| compound | space group | functional | enthalpy of formation [eV per atom] |
|---|---|---|---|
| Tb₃In₅S₁₂ | P2₁/m | r2SCAN meta-GGA | -1.38 |
| CaMnB₄ | Cmmm | r2SCAN meta-GGA | -0.43 |
| Sc₆Fe₂In | Immm | r2SCAN meta-GGA | -0.17 |
| ZrNbSe₄ | P2/m | r2SCAN+rVV10 | -1.23 |